Calculated properties

We ran DD-PBE0 on HSE06 geometries on the nitrogen–carbon complex (N_O–C_O) in sapphire (aluminium oxide) (charge 0, spin 1/2, about C1 symmetry, nucleus: Al with 5 O at 1.86 to 2.02 Å and 1 C at 1.94 Å, 1.94 Å from the atom with the most spin) and found that its ²⁷Al quadrupolar coupling constant is -13.3 MHz and its N↑ − N↓ in the atom's Voronoi cell is 0.005 electrons.

We ran PBEsol on HSE06 geometries on the aluminum vacancy in wurtzite aluminum nitride in P6_3mc (charge -2, spin 1/2, about Cs symmetry, nucleus: Al with 4 N at 1.86 to 1.90 Å, 1.88 Å from the atom with the most spin) and found that its ²⁷Al quadrupolar coupling constant is -4.75 MHz and its N↑ − N↓ in the atom's Voronoi cell is 0.004 electrons.